First-principles data

Within PET-OMat-S (machine-learned potential), TaMoCr2C2 (space group Pm) is found to have an average volume per atom of 11.6 Å³/atom.